We ran HSE06 on r2SCAN geometries on an H atom (neighbours Zn at 1.64 Å (which has 3 O), Zn at 1.66 Å (3 O); nearest O at 2.47 and 2.57 Å) at an O vacancy with one H 4.0 Å away (charge -1; as H on metal; the missing O was bonded to 2 Ga and 2 Zn; the metals nearest to the vacant site are Ga at 1.3 Å, Zn at 1.8 Å, Zn at 2.1 Å, Zn at 3.2 Å and Zn at 3.4 Å) in amorphous gallium zinc oxide with an atomic Ga:Zn ratio of 1:1 (remark: such values missed their lab check, which had only other elements; a learned potential made the glass; metals trap two of the electrons) and found that its quadrupole coupling C_Q of ²H is 0.075 MHz and its field-gradient asymmetry η is 0.37.
When an H atom (neighbours Zn at 1.58 Å (which has 3 O); nearest O at 2.62 and 2.66 Å) at interstitial H (charge -1; as H on metal; nearest metals Zn at 1.6 Å, In at 2.6 Å, Zn at 2.7 Å, Ga at 3.1 Å and Zn at 3.1 Å) in amorphous indium gallium zinc oxide with an atomic ratio of In:Ga:Zn = 5:1:6 is calculated with HSE06 on r2SCAN geometries (remark: such values missed their lab check, which had only other elements; a learned potential made the glass; usually not the lowest form at this charge; includes a lasting rearrangement of the glass), the quadrupole coupling C_Q of ²H is 0.062 MHz and the field-gradient asymmetry η is 0.14.
When an H atom (neighbours Zn at 1.70 Å (which has 3 O), Zn at 1.80 Å (3 O); nearest O at 2.71 and 2.83 Å) at an O vacancy holding one H (charge -1; as H on metal; the missing O was bonded to 2 In and 2 Zn; nearest metals Zn at 1.8 Å, Zn at 1.9 Å, In at 2.4 Å, In at 3.1 Å and Zn at 3.5 Å) in amorphous indium gallium zinc oxide with an atomic ratio of In:Ga:Zn = 2:1:3 is calculated with LAK on r2SCAN geometries (remark: such values missed their lab check, which had only other elements; a learned potential made the glass; the structure isn't a minimum in HSE06; it may ionize in a larger cell; metals trap two of the electrons, and in HSE06 such forms are almost never as stable as charge +1), the quadrupole coupling C_Q of ²H is 0.047 MHz and the field-gradient asymmetry η is 0.26.
We ran HSE06 on r2SCAN geometries on an H atom (neighbours In at 1.76 Å (which has 3 O), In at 1.99 Å (5 O); nearest O at 2.53 and 2.69 Å) at an O vacancy holding one H (charge +1; as H on metal; the missing O was bonded to 3 In and 1 Ga; nearest metals In at 2.5 Å, In at 2.5 Å, In at 2.7 Å, Ga at 2.7 Å and In at 3.0 Å) in amorphous In-Ga oxide (In:Ga = 1:1) (remark: such values missed their lab check, which had only other elements; a learned potential made the glass; includes a lasting rearrangement of the glass) and found that its quadrupole coupling C_Q of ²H is 0.065 MHz and its field-gradient asymmetry η is 0.32.
We ran LAK on r2SCAN geometries on an H atom (neighbours In at 1.77 Å (which has 4 O), Zn at 1.92 Å (4 O); nearest O at 2.61 and 2.74 Å) at an O vacancy holding one H (charge +1; as H on metal; the missing O was bonded to 1 In, 1 Ga and 1 Zn; nearest metals In at 1.7 Å, Zn at 2.1 Å, Ga at 2.4 Å, In at 3.2 Å and In at 3.4 Å) in amorphous indium gallium zinc oxide with an atomic ratio of In:Ga:Zn = 2:3:1 (remark: such values missed their lab check, which had only other elements; a learned potential made the glass; includes a lasting rearrangement of the glass) and found that its quadrupole coupling C_Q of ²H is 0.054 MHz and its field-gradient asymmetry η is 0.38.
When an H atom (of a hydroxyl; nearest O at 1.032 and 1.47 Å; its O has Zn at 1.97 Å (which has 4 O), Zn at 2.01 Å (4 O), Zn at 2.02 Å (4 O)) at interstitial H (charge +1; as a hydroxyl; nearest metals Zn at 2.3 Å, Zn at 2.3 Å, Zn at 2.6 Å, Zn at 2.6 Å and Zn at 2.7 Å) in amorphous In-Zn oxide (In:Zn = 1:5) is calculated with LAK on r2SCAN geometries (remark: such values missed their lab check, which had only other elements; a learned potential made the glass), the quadrupole coupling C_Q of ²H is 0.123 MHz and the field-gradient asymmetry η is 0.12.
We ran HSE06 on r2SCAN geometries on an H atom (of a hydroxyl; nearest O at 0.980 and 2.13 Å; its O has Ga at 1.91 Å (which has 4 O), Ga at 1.93 Å (4 O)) at interstitial H (charge -1; as a hydroxyl; nearest metals Ga at 2.4 Å, Ga at 2.4 Å, Zn at 2.6 Å, Ga at 3.2 Å and Ga at 3.3 Å) in non-crystalline InGaZnO4 formed by cooling at 3 kelvin per picosecond (remark: such values missed their lab check, which had only other elements; a learned potential made the glass; it may ionize in a larger cell; metals trap two of the electrons, and in HSE06 such forms are almost never as stable as charge +1) and found that its quadrupole coupling C_Q of ²H is 0.258 MHz and its field-gradient asymmetry η is 0.10.
We ran HSE06 on r2SCAN geometries on an H atom (neighbours Zn at 1.76 Å (which has 3 O), Zn at 1.94 Å (3 O), In at 2.10 Å (5 O); nearest O at 2.68 and 2.69 Å) at an O vacancy holding two H (charge +2; as one H on metal and a hydroxyl; the missing O was bonded to 1 In and 3 Zn; nearest metals Zn at 1.9 Å, Zn at 2.0 Å, In at 2.2 Å, Zn at 2.2 Å and Zn at 2.8 Å) in amorphous In-Zn oxide (In:Zn = 1:2) (remark: such values missed their lab check, which had only other elements; a learned potential made the glass) and found that its quadrupole coupling C_Q of ²H is 0.033 MHz and its field-gradient asymmetry η is 0.83.